First-principles data

LuSbO₄ (10-1) (P2/c) by r²SCAN -> surface energy γ 1.34 J/m^2
thallium gallium selenide (TlGaSe₂) (C2/m) by r2SCAN+rVV10 -> magnetic moment per atom 0.00 μB per atom
Zr2Ir3Pt3 (P63/mmc) by r²SCAN -> mass density 17.61 g cm⁻³, E_compound − E_competing phases 36 meV/atom, E_coh 7.15 eV/atom, density of states at the Fermi energy 0.56 per eV per atom
Au2CSe (P1) by r2SCAN+rVV10 -> mass density 11.18 g cm⁻³, E_compound − E_competing phases 62 meV/atom, E_coh 4.49 eV/atom, density of states at the Fermi energy 0.16 per eV per atom
cobalt selenide (Co₃Se₄) (Cmce) by r²SCAN -> mass density 7.08 g cm⁻³, E_coh 3.71 eV/atom, density of states at the Fermi energy 0.493 per eV per atom; vs observed: Co3Se4 (bornhardtite, Fd-3m): density = 6.17 g/cm³
niobium phosphide (NbP) (P-6m2) by r²SCAN -> magnetic moment per atom 0.00 μB per atom
copper tungsten technetium oxide (Cu₂WTcO₆) (R-3) by r2SCAN+U -> volume 10.6 Å³ per atom
Fe-Co-Ir compound FeCoIr₂ (I-4m2), (213) face by r²SCAN -> surface energy γ 2.36 J/m^2